H-passivated Si(110) surface with one H bonded to each top-layer Si, band of the Si-H stretch of SiH bonded to three Si (5 modes per cell) at the reacting site before the step Si-H* + MoO2Cl2 → Si-MoO2Cl* + HCl, supercell cross-section 1.3 nm² by r2SCAN+rVV10 → intensity-weighted centroid of the harmonic frequencies 2142 cm⁻¹, anharmonic frequency (Morse estimate) 2062 cm⁻¹, harmonic vibrational frequency upon H-to-D isotopic substitution 1540 cm⁻¹